First-principles data

[DFT-LDA] As2CsK2Rb3 (P3m1, No. 156), -1% [0001] uniaxial strain: density of states within about 0.2 eV of the Fermi level = 0.617 states/eV per atom
[r2SCAN+D3(BJ)] InSe (indium monoselenide) (I4/mmm, No. 139): density of states within about 0.2 eV of the Fermi level = 0.058 states/eV per atom, energy relative to the R3m structure = 45.99 meV/atom
[DFT (PBEsol)] Ge2S3SeSn2 (Cm, No. 8): density = 5.184 g/cm³, mean distance to the nearest neighbour = 2.632 Å, lattice constant a = 13.29 Å, lattice constant b = 3.945 Å, lattice constant c = 6.927 Å, β of the conventional cell = 100.3 °
[r2SCAN meta-GGA] InNY3 (Pm-3m, No. 221), +2.25% equibiaxial strain in (001), other strain components zero: resistivity times mean free path, ρλ (along c) = 24.47 10⁻¹⁶ Ω m², energy relative to the unstrained cell = 15.20 meV/atom, mean in-plane stress, positive in tension = 4.559 GPa
[DFT-LDA] AlBTa (Cmcm, No. 63), in the MoAlB lattice: calculated band gap = 0.00 eV
[PET-OMat-S (machine-learned potential)] CGaLa3 (Pm-3m, No. 221) (remark: without LO-TO splitting): highest zone-center phonon = 129 cm-1
[DD-RSH-CAM] OPYZn (R-3m, No. 166): calculated smallest direct gap = 2.347 eV
[PET-MAD-S 1.6 (machine-learned potential)] C4MoRuTi2 (P2/m, No. 10): shear modulus (Hill average) = 154.9 GPa, Young's modulus (Hill average) = 390.9 GPa, Poisson's ratio (Hill average) = 0.262, longitudinal speed of sound in a polycrystal = 8.259 km/s, transverse speed of sound in a polycrystal = 4.692 km/s, elastic Debye temperature = 719.5 K
[DFT (PBEsol)] BMgN2Na (I-4m2, No. 119) (remark: doubtful): lowest optical phonon at the zone centre (negative if imaginary) = 180.0 cm⁻¹
[LAK] Au2SnTi (P4/mmm, No. 123): formation energy = -0.10 eV/atom
[HSE06 hybrid DFT] GaIr2Zn (P4/mmm, No. 123): formation energy = -0.50 eV/atom
[DFT (PBEsol)] Li6AsP (P-3m1), 2 + 2 superlattice: bulk modulus = 39 GPa
[HSEsol] HfVI6 (C2/m), +1.5% biaxial strain in the (0001) plane: calculated band gap = 2.36 eV
[PBEsol+D3(BJ)] BaFNaS (P4/nmm, No. 129), +2.4% [001] uniaxial strain: energy relative to the unstrained cell = 1.735 meV/atom, uniaxial stress, positive in tension = 1.104 GPa
[HSE06 hybrid DFT] Sr3Tl2As4 (C2/m) (remark: doubtful: it includes the strain energy of another functional's geometry): formation energy = -0.72 eV/atom
[DFT (PBEsol)] Al2SSeTe (Cc, No. 9): formation energy = -0.78 eV/atom
[DFT-LDA] pyrite-type platinum diantimonide (Pa-3, No. 205), under biaxial strain of -2.25% in the (001) plane: lowest optical phonon at the zone centre (negative if imaginary) = 74.83 cm⁻¹
[DFT-LDA] Cu5Sc (P6/mmm, No. 191): density of states within about 0.2 eV of the Fermi level = 0.564 states/eV per atom
[PET-MAD-S 1.6 (machine-learned potential)] InLiS (Cmcm, No. 63): bulk modulus = 36 GPa
[r2SCAN meta-GGA] CdGaInSe2Te2 (C2, No. 5), -1.2% [001] uniaxial strain: lowest optical phonon at the zone centre (negative if imaginary) = 49.16 cm⁻¹, mean electronic relative permittivity = 7.401, long-wavelength refractive index (mean over directions) = 2.720
[PET-MAD-S 1.6 (machine-learned potential)] Al2B2MgO7 (R32, No. 155): lowest optical phonon at the zone centre (negative if imaginary) = 61.83 cm⁻¹, mean lattice thermal conductivity at 300 K = 3.811 W/(m K), lattice thermal conductivity across the c axis at 300 K = 3.568 W/(m K), lattice thermal conductivity along the c axis at 300 K = 4.298 W/(m K), mean lattice thermal conductivity at 300 K with a single isotope of each element = 3.823 W/(m K)
[DFT (PBEsol)] Mo3Nb3Pt2 (R32, No. 155): volume = 16.0 Å³/atom
[DFT-LDA] Mo4PtRh3 (Fmm2, No. 42) (remark: doubtful: it includes the strain energy of another functional's geometry): formation energy = -0.27 eV/atom
[r2SCAN meta-GGA] InGaPSb (P3m1): lowest optical phonon at the zone centre (negative if imaginary) = 47.66 cm⁻¹
[rVV10] HgI4Sr2 (R-3m, No. 166) (remark: without LO-TO splitting): highest zone-center phonon = 153 cm-1
[DFT (PBEsol)] CdTlAsSe (R3m): shear modulus (Hill average) = 17.32 GPa, Young's modulus (Hill average) = 46.47 GPa, elastic constant C11 = 78.30 GPa, elastic constant C12 = 38.78 GPa, elastic constant C13 = 31.26 GPa, elastic constant C33 = 81.42 GPa
[rVV10] Mo2SSe2Te3W (Cm, No. 8), under biaxial strain of -1.5% in the (001) plane: volume = 23.5 Å³/atom
[HSE06 hybrid DFT] Ge2Sn (I41/amd): calculated band gap = 0.00 eV
[DFT-LDA] ZnSb2 (Pna21): formation energy = 0.01 eV/atom
[HSE06 hybrid DFT] Ba2GeSe4 (P21/m, No. 11): mean distance from the Se site to its first shell of neighbours = 2.349 Å
[PET-OMat-S (machine-learned potential)] NbNi6Sn (P4/mmm, No. 123): volume = 12.7 Å³/atom
[PBEsol+DMFT] SnTaV (Imma, No. 74): largest lasting moment of a d shell in the paramagnet = 0.288 μB, largest instantaneous moment of a d shell = 1.897 μB, mass enhancement of the quasiparticles = 1.185